DFT results

Tb5Se4 [R-3m] was studied in r²SCAN, where its formation energy equals -1.79 eV/atom.